Computed values

Q: What does r2SCAN give for CaMg₂Zn₉ (R-3m, #166)?
A: The nearest neighbours (Zn–Zn) is 2.56 Å, the nearest neighbours (Mg–Zn) is 2.98 Å and the nearest neighbours (Ca–Zn) is 3.02 Å.

Task: estimate the r²SCAN+U result for Al₂CeO₆Y (Imm2, #44).
Answer: nearest neighbours (Al–O) 1.89 Å, nearest neighbours (Y–O) 2.29 Å and nearest neighbours (Ce–O) 2.34 Å

Task: estimate the r2SCAN result for Ac₂MnO₂Se₂ (P-4m2, #115).
Answer: nearest neighbours (Ac–O) 2.46 Å and nearest neighbours (Mn–Se) 2.56 Å

Task: estimate the r2SCAN result for Ba2TaO3N (Immm).
Answer: nearest neighbours (Ta–O) 2.03 Å, nearest neighbours (Ta–N) 2.06 Å and nearest neighbours (Ba–O) 2.75 Å

Task: estimate the r2SCAN result for Al₁₂La₄Pt (Im-3m, #229).
Answer: nearest neighbours (Pt–Al) 2.61 Å, nearest neighbours (Al–Al) 2.90 Å and nearest neighbours (La–Al) 3.15 Å

Q: What does r²SCAN+rVV10 give for Ba₈Bi₃Br₄P (R-3m, #166)?
A: The nearest neighbours (Ba–P) is 3.26 Å, the nearest neighbours (Ba–Bi) is 3.41 Å and the nearest neighbours (Ba–Br) is 3.49 Å.

Task: estimate the r2SCAN result for CaRh₅Zr₄ (P4/mmm, #123).
Answer: nearest neighbours (Zr–Rh) 2.70 Å and nearest neighbours (Ca–Rh) 3.17 Å

Q: What does r²SCAN+rVV10 give for Cs₂CuI₈ (P-1, #2)?
A: The nearest neighbours (Cu–I) is 2.58 Å, the nearest neighbours (I–I) is 2.92 Å and the nearest neighbours (Cs–I) is 3.82 Å.

Q: What does r2SCAN give for GeS₃Y (P2₁/c, #14)?
A: The nearest neighbours (Ge–S) is 2.20 Å and the nearest neighbours (Y–S) is 2.77 Å.

Task: estimate the r2SCAN result for Ge₃Nb₂Ti₃ (P6₃/mcm, #193).
Answer: nearest neighbours (Ti–Ge) 2.57 Å and nearest neighbours (Nb–Nb) 2.65 Å

Q: What does r2SCAN give for InMgSn₂ (P4/mmm, #123)?
A: The nearest neighbours (In–Sn) is 3.25 Å and the nearest neighbours (Mg–Sn) is 3.25 Å.

Task: estimate the r²SCAN+U result for CrO₉Sb₂Sr₃ (P-3m1, #164).
Answer: nearest neighbours (Sb–O) 1.98 Å, nearest neighbours (Cr–O) 2.01 Å and nearest neighbours (Sr–O) 2.79 Å

Q: What does r2SCAN give for RhZr (Pnma, #62)?
A: The nearest neighbours (Zr–Rh) is 2.60 Å.

Task: estimate the r2SCAN result for Ca₆Mg₂O (Fm-3m, #225).
Answer: nearest neighbours (Ca–O) 2.46 Å and nearest neighbours (Ca–Mg) 3.62 Å

Task: estimate the r2SCAN result for CGaMoNb (P6₃mc, #186).
Answer: nearest neighbours (Mo–C) 2.12 Å, nearest neighbours (Nb–C) 2.18 Å and nearest neighbours (Mo–Ga) 2.74 Å

Q: What does r2SCAN give for LaAg2Zn (C2/c)?
A: The nearest neighbours (Ag–Zn) is 2.66 Å and the nearest neighbours (La–Zn) is 3.17 Å.